Formula; Case; Theory; Remark; O 1s XPS binding energy shift vs. the mean over O atoms in the defect-free film [eV]
amorphous InGaZnO4 of low density (5.24 g/cm³); "O atom (neighbours Ga at 1.79 Å (which has 4 O), Ga at 1.79 Å (4 O); 2.98 Å from the defect) at an O vacancy (charge +2; the missing O was bonded to 2 In and 2 Zn; nearest metals Zn at 2.3 Å, Zn at 3.1 Å, In at 3.1 Å and In at 3.2 Å)"; r2SCAN ΔSCF; "not checked against measurements; a learned potential made the glass; without the cell's charged background, about 0.2 eV higher per unit of positive charge"; -0.54